Calculated properties

In<sub>2</sub>TeSe<sub>4</sub> (C2/m, No. 12) by r2SCAN+rVV10 => incompressibility 22 GPa
ZrAu (P4/mmm, No. 123) by r²SCAN => incompressibility 122 GPa